Calculated properties

With transition-state theory on ωB97M-V//r2SCAN+rVV10, we obtain for the etch step (*O)Si(CH3)3 + HF(g) → *OH + SiF(CH3)3(g) (HF breaking the last Si-O back bond) on trimethylsilylated α-cristobalite SiO2(101) with 2.4 OSiMe3 and 2.4 OH per nm² (in-plane supercell area: 1.63 nm2) (remark: r2SCAN+rVV10 missed its lab check on barriers) a log10 of the rate per empty site in s⁻¹ for gas-phase reactant at 1 Torr crossing the barrier at 25 °C of -11.9, a log10 of the rate per empty site in s⁻¹ for gas-phase reactant at 1 Torr crossing the barrier at 250 °C of -5.8, a log10 of the rate per empty site in s⁻¹ for gas-phase reactant at 1 Torr crossing the barrier at 600 °C of -2.6, a log10 k (k in s⁻¹) at 25 °C, starting from the adsorbed state of -9.6, a log10 k (k in s⁻¹) at 250 °C, starting from the adsorbed state of -0.1 and a log10 k (k in s⁻¹) at 600 °C, starting from the adsorbed state of 5.0.

With transition-state theory on HSE06-D3(BJ)//r2SCAN+rVV10, we obtain for the reaction SiHCl3(g) → SiHCl2* + Cl* (dissociative adsorption; the two halves go to the two atoms of one dimer) at whichever two nearby dimer atoms give the lowest path (bare Si and bare Si) on clean Si(001)-2×1 (4-dimer supercell) (1.18 nm² simulation cell) (remark: r2SCAN+rVV10 missed its lab check on barriers) a base-10 logarithm of the per-site rate (s⁻¹, per free site) of barrier crossing from the gas at 1 Torr and 400 °C of 3.7, a base-10 logarithm of the per-site rate (s⁻¹, per free site) of barrier crossing from the gas at 1 Torr and 600 °C of 3.2, a base-10 logarithm of the per-site rate (s⁻¹, per free site) of barrier crossing from the gas at 1 Torr and 800 °C of 2.9, a base-10 logarithm of the per-site rate (s⁻¹, per free site) of barrier crossing from the gas at 1 Torr and 1000 °C of 2.7, a log10 k (s⁻¹) for barrier crossing from the adsorbed state, 400 °C of 11.1 and a log10 k (s⁻¹) for barrier crossing from the adsorbed state, 600 °C of 11.2.

With transition-state theory on rev-vdW-DF2//r2SCAN+rVV10, we obtain for the reaction Si2H6(g) → Si2H5* + H* (dissociative adsorption) at the two atoms of one dimer (bare Si and bare Si) on clean Si(001)-(2×1) with one subsurface Ge atom just below the reaction site (2.36 nm² simulation cell) (remark: r2SCAN+rVV10 missed its lab check on barriers) a base-10 logarithm of the per-site rate (s⁻¹, per free site) of barrier crossing from the gas at 1 Torr and 400 °C of 3.3, a base-10 logarithm of the per-site rate (s⁻¹, per free site) of barrier crossing from the gas at 1 Torr and 600 °C of 2.9, a base-10 logarithm of the per-site rate (s⁻¹, per free site) of barrier crossing from the gas at 1 Torr and 800 °C of 2.6, a base-10 logarithm of the per-site rate (s⁻¹, per free site) of barrier crossing from the gas at 1 Torr and 1000 °C of 2.4, a log10 k (s⁻¹) for barrier crossing from the adsorbed state, 400 °C of 9.9 and a log10 k (s⁻¹) for barrier crossing from the adsorbed state, 600 °C of 10.3.

With transition-state theory on RPBE//r2SCAN+rVV10, we obtain for the reaction GeH4(g) → GeH3* + H* (dissociative adsorption) at the two atoms of one dimer (bare Ge and bare Ge) on clean Ge(001)-2×1 (2.56 nm² cell) (remark: r2SCAN+rVV10 missed its lab check on barriers) a base-10 logarithm of the per-site rate (s⁻¹, per free site) of barrier crossing from the gas at 1 Torr and 300 °C of -3.7, a base-10 logarithm of the per-site rate (s⁻¹, per free site) of barrier crossing from the gas at 1 Torr and 400 °C of -2.7 and a base-10 logarithm of the per-site rate (s⁻¹, per free site) of barrier crossing from the gas at 1 Torr and 500 °C of -1.9.

Calculations on the etch step (*N)2(*NH)Si(NH2) + HBr(g) → (*N)2(*NH)SiBr + NH3(g) (HBr replacing NH2) on β-Si3N4(0001) with a NH2 coverage of 6.0 nm⁻² and a NH coverage of 6.0 nm⁻² (in-plane supercell area: 1.50 nm2) with transition-state theory on rev-vdW-DF2//r2SCAN+rVV10 (remark: r2SCAN+rVV10 missed its lab check on barriers; a higher saddle may lie on the way; the saddle covers only a later part of the step) yield a log10 of the rate per empty site in s⁻¹ for gas-phase reactant at 1 Torr crossing the barrier at 25 °C of -12.2, a log10 of the rate per empty site in s⁻¹ for gas-phase reactant at 1 Torr crossing the barrier at 250 °C of -5.8, a log10 of the rate per empty site in s⁻¹ for gas-phase reactant at 1 Torr crossing the barrier at 600 °C of -2.4, a log k (k in s⁻¹) for barrier crossing from the initial state at 25 °C of -17.3, a log k (k in s⁻¹) for barrier crossing from the initial state at 250 °C of -4.2 and a log k (k in s⁻¹) for barrier crossing from the initial state at 600 °C of 2.8.

With transition-state theory on ωB97M-V//r2SCAN+rVV10, we obtain for the ligand transfer F* + SiHCl(CH3)2 → Cl* + SiHF(CH3)2, which hands Cl to a top Zr atom (originally bonded to 6 F) on β-ZrF4(100) (1.54 nm² cell) (remark: r2SCAN+rVV10 missed its lab check on barriers) a log10 of the rate per empty site in s⁻¹ for gas-phase reactant at 1 Torr crossing the barrier at 150 °C of -0.3, a log10 of the rate per empty site in s⁻¹ for gas-phase reactant at 1 Torr crossing the barrier at 250 °C of -0.3, a log10 of the rate per empty site in s⁻¹ for gas-phase reactant at 1 Torr crossing the barrier at 350 °C of -0.2, a log10 k (k in s⁻¹) at 150 °C, starting from the adsorbed state of 1.1, a log10 k (k in s⁻¹) at 250 °C, starting from the adsorbed state of 3.1 and a log10 k (k in s⁻¹) at 350 °C, starting from the adsorbed state of 4.5.

Calculations on the reaction SiH2Cl2(g) + H* → SiH2Cl* + HCl(g) (exchange with a surface group; the two bonds swap partners) at a surface Si atom on H-saturated 4H-SiC(0001) (0.98 nm² simulation cell) with transition-state theory on r2SCAN+rVV10 (remark: not checked against measurements) yield a base-10 logarithm of the per-site rate (s⁻¹, per free site) of barrier crossing from the gas at 1 Torr and 1100 °C of -8.2, a base-10 logarithm of the per-site rate (s⁻¹, per free site) of barrier crossing from the gas at 1 Torr and 1350 °C of -6.5 and a base-10 logarithm of the per-site rate (s⁻¹, per free site) of barrier crossing from the gas at 1 Torr and 1600 °C of -5.2.